Simulation summary

r2SCAN+rVV10 predicts that C22H18N4O2 [P-1] has a mean Bader atomic volume of carbon of 10.1 Å3, a mean Bader atomic volume of hydrogen of 5.5 Å3, a mean Bader atomic volume of oxygen of 16.6 Å3 and a mean Bader atomic volume of nitrogen of 15.0 Å3. r2SCAN+rVV10 predicts that triclinic C10H18N2O7Zn [P-1] has a mean Bader atomic volume of nitrogen of 12.7 Å3, a mean Bader atomic volume of hydrogen of 4.1 Å3, a mean Bader atomic volume of zinc of 10.6 Å3, a mean Bader atomic volume of carbon of 9.0 Å3 and a mean Bader atomic volume of oxygen of 17.7 Å3. r2SCAN meta-GGA gives trigonal KNaTiF6 [P312] a mean Bader atomic volume of potassium of 20.7 Å3, a mean Bader atomic volume of sodium of 8.2 Å3, a mean Bader atomic volume of titanium of 6.5 Å3 and a mean Bader atomic volume of fluorine of 17.4 Å3. r2SCAN meta-GGA predicts that Ti8WBi2 [C2/m] has a mean Bader atomic volume of titanium of 14.2 Å3, a mean Bader atomic volume of tungsten of 28.9 Å3 and a mean Bader atomic volume of bismuth of 31.8 Å3. r2SCAN+rVV10 predicts that cubic BaNi4Bi12 [Im-3] has a mean Bader atomic volume of barium of 26.5 Å3, a mean Bader atomic volume of nickel of 15.2 Å3 and a mean Bader atomic volume of bismuth of 30.2 Å3. r2SCAN meta-GGA predicts that tetragonal Zr5Ni2Sb [I4/mcm] has a mean Bader atomic volume of zirconium of 17.4 Å3, a mean Bader atomic volume of nickel of 20.3 Å3 and a mean Bader atomic volume of antimony of 32.1 Å3. r2SCAN+rVV10 predicts that rhombohedral Mn3RhTe8 [R-3m] has a mean Bader atomic volume of manganese of 12.1 Å3, a mean Bader atomic volume of rhodium of 17.2 Å3 and a mean Bader atomic volume of tellurium of 33.2 Å3. r2SCAN meta-GGA gives tetragonal Ti2NbPt [P4_2/mmc] a mean Bader atomic volume of titanium of 11.7 Å3, a mean Bader atomic volume of niobium of 16.0 Å3 and a mean Bader atomic volume of platinum of 26.2 Å3. r2SCAN+rVV10 gives In3HfI7 [Cm] a mean Bader atomic volume of indium of 32.1 Å3, a mean Bader atomic volume of hafnium of 14.2 Å3 and a mean Bader atomic volume of iodine of 48.2 Å3. r2SCAN meta-GGA gives monoclinic Na2Tl2PdO6 [C2/m] a mean Bader atomic volume of sodium of 8.7 Å3, a mean Bader atomic volume of thallium of 16.6 Å3, a mean Bader atomic volume of palladium of 11.0 Å3 and a mean Bader atomic volume of oxygen of 15.1 Å3. r2SCAN meta-GGA gives orthorhombic Ti3TaNb4 [Immm] a mean Bader atomic volume of titanium of 12.7 Å3, a mean Bader atomic volume of tantalum of 23.9 Å3 and a mean Bader atomic volume of niobium of 19.9 Å3. r2SCAN+rVV10 predicts that monoclinic Sb3Te2Se2 [C2/m] has a mean Bader atomic volume of antimony of 25.2 Å3, a mean Bader atomic volume of tellurium of 39.2 Å3 and a mean Bader atomic volume of selenium of 29.9 Å3. r2SCAN meta-GGA predicts that rhombohedral Zr2FeCo3 [R-3m] has a mean Bader atomic volume of zirconium of 14.0 Å3, a mean Bader atomic volume of iron of 13.8 Å3 and a mean Bader atomic volume of cobalt of 14.6 Å3. r2SCAN meta-GGA gives rhombohedral Mn21Si2C6 [R3] a mean Bader atomic volume of manganese of 10.2 Å3, a mean Bader atomic volume of silicon of 15.1 Å3 and a mean Bader atomic volume of carbon of 9.5 Å3. r2SCAN meta-GGA predicts that monoclinic Ca3Ag4Sn7 [C2/m] has a mean Bader atomic volume of calcium of 15.6 Å3, a mean Bader atomic volume of silver of 24.7 Å3 and a mean Bader atomic volume of tin of 29.0 Å3. r2SCAN+rVV10 gives C12H11Cl2HgNO3 [P-1] a mean Bader atomic volume of nitrogen of 13.4 Å3, a mean Bader atomic volume of hydrogen of 6.0 Å3, a mean Bader atomic volume of mercury of 22.5 Å3, a mean Bader atomic volume of carbon of 9.2 Å3, a mean Bader atomic volume of oxygen of 14.5 Å3 and a mean Bader atomic volume of chlorine of 31.5 Å3.